Computed values

hexagonal Ba1 Mg1 Se2 (P6₃/mmc) by WC => calculated band gap 1.61 eV
trigonal Ba3 O9 Sn2 Ti1 (P-3m1) by TASK => calculated band gap 3.80 eV
BaPb4SnS6 (C2/m) by HSE06 => calculated band gap 1.33 eV
trigonal As2 Ga1 In2 Sb1 (P3m1) by HSE06 => calculated band gap 0.00 eV
Zn2SnSiP4 (I-4) by DD-r2SCANH => calculated band gap 2.05 eV
W3Mo (Cmmm) by HISS => calculated band gap 0.00 eV
cubic Au1 In1 Zr1 (F-43m), -2.25% biaxial (111) strain at constant perpendicular cell length by HSE06 => calculated band gap 0.67 eV
tetragonal Ag1 Au1 In1 Pd1 (I-4m2) by LDA => calculated band gap 0.00 eV
orthorhombic B2 Fe2 Ga1 (Cmmm) by PBEsol => calculated band gap 0.00 eV
rhombohedral magnesium cyanamide (R-3m), -3% strain along [11-20], no Poisson relaxation by DD-r2SCANH => calculated band gap 6.26 eV
tetragonal Br5 Ni1 Rb2 (I4mm) by r2SCAN => calculated band gap 0.57 eV
tetragonal Au3 Hf2 Pd1 (P4mm) by HISS => calculated band gap 0.00 eV